Q: What does DFT-r2SCAN give for Hf2Nb3Te4 (space group Cm) (+2.4% shear strain between [001] and [010])?
A: The DOS within ~0.2 eV of EF is 0.392 states/eV per atom, the strain energy per atom is 2.239 meV/atom and the tangential stress is 1.291 GPa.

Task: estimate the DFT (LDA) result for Pt3TeSe3S2 (space group Cm) (-4.5% biaxial strain in the (010) plane, other dimensions held).
Answer: DOS within ~0.2 eV of EF 0.243 states/eV per atom

Task: estimate the N12 result for Ni4InSn2Sb (space group Pmm2).
Answer: DOS within ~0.2 eV of EF 0.487 states/eV per atom

Task: estimate the DFT-PBEsol result for cubic SnCrSrBaO₆ (space group No. 216) (under biaxial strain of +3% in the (001) plane, other dimensions fixed).
Answer: DOS within ~0.2 eV of EF 0.494 states/eV per atom, DOS spin polarization near EF 100 %, largest local magnetic moment (spin contribution) 1.949 μ_B, strain energy per atom 24.45 meV/atom and average in-plane normal stress (+ tensile, − compressive) 9.929 GPa

Task: estimate the OFR2 result for tetragonal Hf₂TiRu intermetallic (space group No. 123).
Answer: DOS within ~0.2 eV of EF 1.242 states/eV per atom and avg. Fermi velocity vF 2.950 10⁵ m/s

Task: estimate the DFT-r2SCAN result for Y3Ni2MnAl3 (space group P-62m) (-1.5% biaxial strain in the (0001) plane).
Answer: DOS within ~0.2 eV of EF 0.615 states/eV per atom, DOS spin polarization near EF 15.25 % and largest local magnetic moment (spin contribution) 3.189 μ_B

Task: estimate the HSEsol result for TaMoW2 (space group Fm-3m).
Answer: DOS within ~0.2 eV of EF 0.309 states/eV per atom

Q: What does DFT-HSE06 give for cubic MgTaRu₂ intermetallic (space group No. 225)?
A: The DOS within ~0.2 eV of EF is 0.521 states/eV per atom and the avg. Fermi velocity vF is 5.598 10⁵ m/s.

Task: estimate the TASK result for tetragonal CoNb₆ intermetallic (space group No. 139).
Answer: DOS within ~0.2 eV of EF 0.975 states/eV per atom

Q: What does DFT-PBEsol give for La4Ag2PbGa (space group R-3m)?
A: The DOS within ~0.2 eV of EF is 0.982 states/eV per atom.

Q: What does DFT-PBEsol give for cubic lanthanum dialuminide (space group No. 227) (using the GdAl₂ cell parameters)?
A: The DOS within ~0.2 eV of EF is 0.596 states/eV per atom.

Task: estimate the DFT-r2SCAN result for rhombohedral Au₂AgIn₂Sn intermetallic (space group No. 160) (-3.6% biaxial strain parallel to (0001)).
Answer: DOS within ~0.2 eV of EF 0.316 states/eV per atom and average in-plane normal stress (+ tensile, − compressive) -2.810 GPa